HSE06 on r2SCAN geometries run on amorphous Ga-Zn mixed oxide with a molar Ga-to-Zn ratio of 2:1, Ga atom (bonded to 4 O; 2.86 Å from the defect) at interstitial H (charge -1; as a hydroxyl; nearest metals Ga at 2.4 Å, Zn at 2.5 Å, Ga at 2.7 Å, Zn at 2.8 Å and Ga at 2.9 Å) (remark: such values missed their lab check; a learned potential made the glass; metals trap two of the electrons; includes a lasting rearrangement of the glass) finished: ⁷¹Ga quadrupole coupling C_Q (eQV_zz/h) = 13.7 MHz
DFT-r2SCAN run on amorphous In-Ga mixed oxide with a molar In-to-Ga ratio of 1:5, Ga atom (neighbours O at 1.86, 1.92, 1.93 and 2.15 Å; H at 1.54 Å; nearest metal Ga at 3.04 Å; 1.54 Å from the defect) at interstitial H (charge -1; as H on metal; nearest metals Ga at 1.5 Å, Ga at 2.3 Å, Ga at 2.9 Å, Ga at 3.3 Å and In at 3.4 Å) (remark: such values missed their lab check; a learned potential made the glass; usually not the lowest form at this charge) finished: ⁷¹Ga quadrupole coupling C_Q (eQV_zz/h) = -33.7 MHz, η (EFG) = 0.37
r2SCAN with semicore states run on non-crystalline In–Ga–Zn oxide with [In]:[Ga]:[Zn] = 2:3:1, Ga atom (bonded to 4 O at 1.83 to 1.85 Å), quenched, defect-free, sample ID 6 (remark: such values missed their lab check; a learned potential made the glass) finished: ⁷¹Ga quadrupole coupling C_Q (eQV_zz/h) = -9.3 MHz
LAK on r2SCAN geometries run on amorphous Ga-Zn mixed oxide with a molar Ga-to-Zn ratio of 1:1, Ga atom (bonded to 4 O; 3.80 Å from the defect) at interstitial H (charge -1; as a hydroxyl; nearest metals Zn at 2.4 Å, Zn at 2.5 Å, Ga at 2.6 Å, Ga at 2.7 Å and Zn at 2.7 Å) (remark: such values missed their lab check; a learned potential made the glass; metals trap two of the electrons; includes a lasting rearrangement of the glass; the sign means little, as η is near 1) finished: ⁷¹Ga quadrupole coupling C_Q (eQV_zz/h) = -17.4 MHz
HSE06 on r2SCAN geometries run on amorphous Ga2O3, Ga atom (bonded to 4 O; 3.65 Å from the defect) at an O vacancy holding one H (charge +1; as H on metal; the missing O was bonded to 3 Ga; nearest metals Ga at 1.8 Å, Ga at 2.2 Å, Ga at 2.3 Å, Ga at 3.1 Å and Ga at 3.6 Å) (remark: such values missed their lab check; a learned potential made the glass; the sign means little, as η is near 1) finished: ⁷¹Ga quadrupole coupling C_Q (eQV_zz/h) = 16.6 MHz
HSE06 on r2SCAN geometries run on amorphous In-Ga-Zn oxide (In:Ga:Zn = 2:1:3), Ga atom (bonded to 5 O; 3.15 Å from the defect) at an O vacancy with two H 3.6 and 3.9 Å away (charge +2; as one H on metal and a hydroxyl; the missing O was bonded to 1 In and 3 Zn; the metals nearest to the vacant site are Zn at 1.7 Å, Zn at 2.2 Å, Zn at 2.2 Å, In at 2.5 Å and Zn at 3.0 Å) (remark: such values missed their lab check; a learned potential made the glass) finished: ⁷¹Ga quadrupole coupling C_Q (eQV_zz/h) = 7.8 MHz
LAK on r2SCAN geometries run on amorphous InGaZnO4 (cooled at 3 K/ps), Ga atom (with a share of the trapped electrons; neighbours O at 1.86, 1.91 and 1.95 Å; nearest metal Ga at 2.35 Å; 1.95 Å from the defect) at an O vacancy holding one H (charge -1; as H on metal; the missing O was bonded to 3 Ga; nearest metals Ga at 1.7 Å, Ga at 2.0 Å, Ga at 2.2 Å, Ga at 3.0 Å and Zn at 3.3 Å) (remark: such values missed their lab check; a learned potential made the glass; metals trap two of the electrons, and in HSE06 such forms are almost never as stable as charge +1) finished: ⁷¹Ga quadrupole coupling C_Q (eQV_zz/h) = -36.2 MHz, η (EFG) = 0.34
LAK on r2SCAN geometries run on non-crystalline In–Ga–Zn oxide with [In]:[Ga]:[Zn] = 1:2:1, Ga atom (bonded to 4 O; to 5 O without the defect; 2.38 Å from the defect) at interstitial H (charge +1; as a hydroxyl; nearest metals Ga at 2.3 Å, Ga at 2.4 Å, In at 2.8 Å, Ga at 2.9 Å and In at 3.0 Å) (remark: such values missed their lab check; a learned potential made the glass; includes a lasting rearrangement of the glass) finished: ⁷¹Ga quadrupole coupling C_Q (eQV_zz/h) = 9.8 MHz
LAK on r2SCAN geometries run on amorphous Ga-Zn oxide (Ga:Zn = 5:1), Ga atom (bonded to 4 O; 3.72 Å from the defect) at an O vacancy (charge 0; the missing O was bonded to 3 Ga; nearest metals Ga at 1.5 Å, Ga at 1.6 Å, Ga at 2.3 Å, Ga at 3.4 Å and Ga at 3.4 Å) (remark: such values missed their lab check; a learned potential made the glass) finished: ⁷¹Ga quadrupole coupling C_Q (eQV_zz/h) = 8.4 MHz
HSE06 on r2SCAN geometries run on non-crystalline In–Ga–Zn oxide with [In]:[Ga]:[Zn] = 3:2:1, Ga atom (with a share of the trapped electrons; neighbours O at 1.90, 1.92 and 1.98 Å; nearest metal In at 2.69 Å; 2.34 Å from the defect) at interstitial H (charge -1; as a hydroxyl; nearest metals Ga at 2.3 Å, In at 2.5 Å, Ga at 2.5 Å, In at 2.6 Å and In at 2.9 Å) (remark: such values missed their lab check; a learned potential made the glass; metals trap two of the electrons, and in HSE06 such forms are almost never as stable as charge +1; includes a lasting rearrangement of the glass; the sign means little, as η is near 1) finished: ⁷¹Ga quadrupole coupling C_Q (eQV_zz/h) = 23.9 MHz, η (EFG) = 0.92
LAK on r2SCAN geometries run on amorphous In-Ga oxide (In:Ga = 1:1), Ga atom (bonded to 5 O; 3.71 Å from the defect) at an O vacancy (charge +2; the missing O was bonded to 1 In and 2 Ga; nearest metals Ga at 1.9 Å, Ga at 2.1 Å, In at 2.4 Å, In at 3.4 Å and In at 3.6 Å) (remark: such values missed their lab check; a learned potential made the glass) finished: ⁷¹Ga quadrupole coupling C_Q (eQV_zz/h) = -16.4 MHz
LAK on r2SCAN geometries run on amorphous In-Ga mixed oxide with a molar In-to-Ga ratio of 1:2, Ga atom (bonded to 4 O at 1.78 to 1.90 Å), quenched, defect-free, sample ID 3 (remark: such values missed their lab check; a learned potential made the glass) finished: ⁷¹Ga quadrupole coupling C_Q (eQV_zz/h) = -27.9 MHz
r2SCAN with semicore states run on non-crystalline In–Ga–Zn oxide with [In]:[Ga]:[Zn] = 1:4:1, Ga atom (bonded to 4 O at 1.83 to 1.91 Å) (the 2nd highest in coupling of 3 such), quenched, defect-free, sample ID 8 (remark: such values missed their lab check; a learned potential made the glass) finished: ⁷¹Ga quadrupole coupling C_Q (eQV_zz/h) = 11.2 MHz
DFT-r2SCAN run on amorphous In-Ga mixed oxide with a molar In-to-Ga ratio of 2:1, Ga atom (neighbours O at 1.82, 1.86, 1.86 and 1.90 Å; nearest metal Ga at 2.90 Å; 3.57 Å from the defect) at interstitial H (charge +1; as a hydroxyl; nearest metals In at 2.5 Å, Ga at 2.6 Å, In at 2.6 Å, Ga at 2.8 Å and In at 2.8 Å) (remark: such values missed their lab check; a learned potential made the glass) finished: ⁷¹Ga quadrupole coupling C_Q (eQV_zz/h) = 16.7 MHz, η (EFG) = 0.85
DFT-r2SCAN run on amorphous In-Ga oxide (In:Ga = 3:1), Ga atom (with a share of the trapped electrons; neighbours O at 1.88, 1.88 and 1.93 Å; nearest metal Ga at 2.56 Å; 1.51 Å from the defect) at an O vacancy (charge 0; the missing O was bonded to 2 In and 2 Ga; nearest metals Ga at 1.5 Å, Ga at 1.7 Å, In at 2.5 Å, In at 2.7 Å and In at 3.6 Å) (remark: such values missed their lab check; a learned potential made the glass) finished: ⁷¹Ga quadrupole coupling C_Q (eQV_zz/h) = 22.6 MHz, η (EFG) = 0.84
r2SCAN with semicore states run on non-crystalline In–Ga–Zn oxide with [In]:[Ga]:[Zn] = 1:1:4, Ga atom (bonded to 4 O at 1.83 to 1.87 Å), quenched, defect-free, sample ID 5 (remark: such values missed their lab check; a learned potential made the glass) finished: ⁷¹Ga quadrupole coupling C_Q (eQV_zz/h) = 8.8 MHz